DFT results

We ran DFT (r2SCAN) on cubic Zr₄O in Pm-3m and found that its mean Bader charge (Zr) is 0.39 e and its mean Bader charge (O) is -1.55 e.

We ran r²SCAN+rVV10 on monoclinic C₄H₉ClN₂ in C2/c and found that its mean Bader charge (C) is 0.28 e, its mean Bader charge (H) is 0.26 e, its mean Bader charge (N) is -1.34 e and its mean Bader charge (Cl) is -0.78 e.